Computed values

Within PBEsol on r2SCAN geometries, Pt diffusion by exchange with a vacancy in NiSi2 (Fm-3m) (occupying the Si lattice site, associated with a missing Si atom) (remark: the same calculation in r2SCAN missed its lab check; a lower, disordered structure isn't counted; may not be converged with the cell's size; an upper bound) is found to have a diffusion activation energy at constant vacancy concentration of 2.11 eV.
Be diffusion by exchange with a vacancy in AlN2Ti (I4_1/amd) (ordered-alloy cell, substitutional defect at N as a complex with a N monovacancy) was studied in RPBE on r2SCAN geometries (remark: the same calculation in r2SCAN missed its lab check), where its diffusion activation energy at constant vacancy concentration equals 1.46 eV.
Mg migration by the vacancy mechanism in HfN (Fm-3m) (on Hf's site, paired with a vacancy of Hf) was studied in PBEsol on r2SCAN geometries (remark: the same calculation in r2SCAN missed its lab check), where its diffusion activation energy at constant vacancy concentration equals 4.52 eV.
Within optB86b-vdW on r2SCAN geometries, Pt diffusion by exchange with a vacancy in NNb (P-6m2) (occupying the N lattice site, associated with a missing N atom) (remark: the same calculation in r2SCAN missed its lab check) is found to have a diffusion activation energy at constant vacancy concentration of 2.65 eV.
Ge diffusion by exchange with a vacancy in NNb2 (P-31m) (occupying the Nb lattice site, associated with a missing Nb atom) was studied in r²SCAN (remark: this method missed its lab check), where its diffusion activation energy at constant vacancy concentration equals 2.45 eV.
Within optB86b-vdW on r2SCAN geometries, Hf diffusion by exchange with a vacancy in AlSc (Pm-3m) (occupying the Sc lattice site, associated with a missing Sc atom) (remark: the same calculation in r2SCAN missed its lab check; the whole cell distorts, so it may depend on the cell's size) is found to have a diffusion activation energy at constant vacancy concentration of 1.63 eV.
Within RPBE on r2SCAN geometries, Ge diffusion by exchange with a vacancy in N2TaTi (I4_1/amd) (ordered-alloy cell, substitutional defect at N as a complex with a N monovacancy) (remark: the same calculation in r2SCAN missed its lab check) is found to have a diffusion activation energy at constant vacancy concentration of 2.07 eV.
Within r²SCAN, Sb migration by the vacancy mechanism in Ru2Al3 (I4/mmm) (starting from Sb on Ru's site and a vacancy of Ru, whose lowest pair has Sb moved to Al's site) (remark: this method missed its lab check; an upper bound) is found to have a diffusion activation energy at constant vacancy concentration of 3.03 eV.
Within PBEsol on r2SCAN geometries, Ti diffusion by exchange with a vacancy in AlOs (Pm-3m) (occupying the Al lattice site, associated with a missing Al atom) (remark: the same calculation in r2SCAN missed its lab check) is found to have a diffusion activation energy at constant vacancy concentration of 4.39 eV.
Re migration by the vacancy mechanism in RuSi (Pm-3m) (on Ru's site, paired with a vacancy of Ru) was studied in RPBE on r2SCAN geometries (remark: the same calculation in r2SCAN missed its lab check), where its diffusion activation energy at constant vacancy concentration equals 4.13 eV.
Na diffusion by exchange with a vacancy in CMo (P-6m2) (occupying the Mo lattice site, associated with a missing Mo atom) was studied in optB86b-vdW on r2SCAN geometries (remark: the same calculation in r2SCAN missed its lab check), where its diffusion activation energy at constant vacancy concentration equals 2.33 eV.
Cu diffusion by exchange with a vacancy in RhSi (Pnma) (at a Rh lattice site with a paired Rh vacancy, cell axes ordered b < a < c) was studied in RPBE on r2SCAN geometries (remark: the same calculation in r2SCAN missed its lab check; an upper bound), where its diffusion activation energy at constant vacancy concentration equals 2.36 eV.
Au diffusion by exchange with a vacancy in SiTi (Pnma) (replacing titanium, paired with a titanium vacancy, with b < c < a) was studied in RPBE on r2SCAN geometries (remark: the same calculation in r2SCAN missed its lab check), where its diffusion activation energy at constant vacancy concentration equals 2.59 eV.
Al diffusion by exchange with a vacancy in NTa (P-62m) (occupying the Ta lattice site, associated with a missing Ta atom) was studied in optB86b-vdW on r2SCAN geometries (remark: the same calculation in r2SCAN missed its lab check; may not be converged with the cell's size), where its diffusion activation energy at constant vacancy concentration equals 4.02 eV.
Within r²SCAN, Pt diffusion by exchange with a vacancy in CZr (Fm-3m) (occupying the C lattice site, associated with a missing C atom) (remark: this method missed its lab check) is found to have a diffusion activation energy at constant vacancy concentration of 3.29 eV.
Within RPBE on r2SCAN geometries, Mo migration by the vacancy mechanism in Pd2Si (P-62m) (on Pd's site, paired with a vacancy of Pd) (remark: the same calculation in r2SCAN missed its lab check) is found to have a diffusion activation energy at constant vacancy concentration of 1.18 eV.